Calculated properties

Compound; System; Method; Remark; Result
amorphous In-Zn oxide (In:Zn = 2:1); Zn atom (bonded to 4 O at 1.92 to 2.07 Å), defect-free, quenched sample 3; r²SCAN with semicore states; "such values missed their lab check; a learned potential made the glass"; nuclear quadrupole coupling constant C_Q of ⁶⁷Zn 21.5 MHz
amorphous indium-zinc oxide (5:1 In:Zn); O atom (bonded to 4 In at 2.18 to 2.29 Å), defect-free, quenched sample 5; LAK on r²SCAN geometries; "such values missed their lab check; a learned potential made the glass; the sign means little, as η is near 1"; nuclear quadrupole coupling constant C_Q of ¹⁷O -1.98 MHz
the aqueous cleavage of the Si-N bond of Si(NH2)2-NH in the ring Si(NH2)2NH(SiH2NH)3 (a cluster model of silicon nitride) by water; 3 further explicit waters, in pure water, associative path; ωB97M-V/SMD//B3LYP-D4; this method missed its lab check; "ΔE_elec of the adduct intermediate Int3 vs. separated reactants -38.1 kJ/mol; electronic energy of TS4 (Si–N bond cleavage) relative to the separated reactants -31.9 kJ/mol; electronic energy of the exit-channel complex relative to the separated-reactant asymptote -92.0 kJ/mol"
am-HfO2 with a surface F concentration of 6.7 at./nm²; "C atom (bonded to 3 H and In; C-In 2.19 Å) of intact adsorbed InMe3, coverage 0.84 per nm²"; r²SCAN on r²SCAN+rVV10 geometries; "one small patch, and a learned potential made the glass; the surface is metastable, as it has a lower form"; "Q_Bader of C (ground state) -0.47 e; final-state Bader charge of C, including the core-hole charge -1.21 e; increase in the adsorbate's Bader electron population with the core hole (an overestimate of the charge transfer) 0.12"
one V atom on free-standing monolayer 1T-ZrS2 with two S vacancies, one in each face and as close as they can be; where it lands; r²SCAN+rVV10; -; "Bader charge on the V atom 1.02 e; Hirshfeld spin population of V, N↑ − N↓ 1.94 μB; N↑ − N↓ 3 μB; minimum V–S distance 2.29 Å; minimum V–Zr distance 2.92 Å"
gaseous TaMeCl; name: chloro(methyl)tantalum; G0W0@ωB97X-D3(BJ)//ωB97X-D3(BJ); "not checked against measurements; a ground state's spin is unsure"; "ionisation energy of occupied level 1, counted from the highest, degenerate levels grouped 7.3 eV; ionisation energy of occupied level 2, counted from the highest, degenerate levels grouped 8.4 eV; ionisation energy of occupied level 3, counted from the highest, degenerate levels grouped 10.4 eV; ionisation energy of occupied level 4, counted from the highest, degenerate levels grouped 12.0 eV; ionisation energy of occupied level 5, counted from the highest, degenerate levels grouped 13.1 eV; ionisation energy of occupied level 6, counted from the highest, degenerate levels grouped 14.2 eV"
gaseous ZnH(vinyl); name: hydrido(vinyl)zinc; G0W0@ωB97X-D3(BJ)//ωB97X-D3(BJ); -; ionisation energy of occupied level 1, counted from the highest, degenerate levels grouped 10.2 eV
β-Si3N4(0001) surface terminated with 6.0 F and 6.0 NH per nm²; ligand transfer F* + HBr → Br* + HF, which hands Br to a top Si atom (originally bonded to 3 N and 1 F), 1.50 nm² cell; rev-vdW-DF2//r²SCAN+rVV10; not checked against measurements; "binding energy of the reactant on the surface before reaction (negative if bound) -0.21 eV; energy of the separated products relative to the separated reactants 0.66 eV; reaction energy from the separated reactants to the adsorbed products, before desorption 0.45 eV; desorption energy of the volatile product 0.21 eV"
one-electron reduction of aqueous [Fe(C3H4N2)(H2O)5]³⁺ to [Fe(C3H4N2)(H2O)5]²⁺; ligand, in any protonation state: pyrazole; r²SCAN-D4/SMD//B3LYP-D4 with no outer waters and a literature proton hydration energy; "the same calculation in ωB97M-V/SMD missed its lab check; the method's mean absolute error on like measurements is 0.26 V"; standard reduction potential on the SHE scale 1.05 V
amorphous indium-zinc oxide (1:1 In:Zn); "In atom (neighbours O at 2.08, 2.08, 2.09 and 2.15 Å; nearest metal Zn at 3.27 Å; 1.75 Å from the defect) at an O vacancy (charge +2; the missing O was bonded to 4 In; nearest metals In at 1.7 Å, In at 2.5 Å, In at 2.7 Å, In at 2.7 Å and Zn at 3.5 Å)"; HSE06 ΔSCF on r²SCAN geometries; "not checked against measurements; a learned potential made the glass; the structure isn't a minimum in HSE06; without the cell's charged background, about 0.2 eV higher per unit of positive charge"; ΔEB(In 3d) with respect to the pristine-film In average 0.55 eV
free-standing (100) slab of polar orthorhombic (Pca21) HfO2 with 6 cation layers; polar axis c, 1×2 cell, bare, doped with 1 Zr for Hf per 51 Å² cell, dopants in the second cation layer; r²SCAN+rVV10; not checked against measurements; "effective coordination number averaged over Zr sites 6.1; mean Zr–ligand bond length 2.119 Å; mean Bader charge qB of zirconium 2.67 e; average change in the vectors between bonded atoms far from any dopant 0.01 Å"
monoclinic Ga2O3; In at the Ga position next to a native Ga interstitial (In_Ga–Ga_i), in its lowest form at each charge; r2SCAN; not checked against measurements; "lowest principal value of the defect elastic dipole, q = +1, Fermi energy at the valence-band maximum (expansion positive) 29.4 eV; intermediate principal value of the elastic dipole tensor (positive = expansive) for charge state +1, Fermi level at the VBM 31.2 eV; maximum eigenvalue of the elastic dipole tensor Pij for q = +1 and EF = E_VBM (positive = expansive) 37.4 eV"